DFT results

According to r2SCAN+rVV10, Ti(NMe2)4 adsorbed on bare bixbyite In2O3(111) (coverage 0.56 per nm², intact) has a d_min(N_ads-In_surf) of 2.28 Å, a d_min(Ti_ads-O_surf) of 2.13 Å, a maximum adsorption-induced Ti–N bond length change of 0.207 Å and a maximum adsorption-induced C–N bond length change of 0.028 Å.